Simulation summary

clean β-Si3N4(0001) surface, surface N atom (bonded to 2 Si, and to C of the adsorbate; 0.3 Å below the adsorbate-free surface's top heavy atom) beside intact adsorbed acetic acid, coverage 0.67 per nm²; r2SCAN on r2SCAN+rVV10 geometries (remark: the surface is metastable, as it has a lower form; at best metastable, as a reacted form is lower); Bader atomic charge q(N) in the electronic ground state: -1.91 e; Bader charge on N in the core-hole state, including the charge of the hole: -1.52 e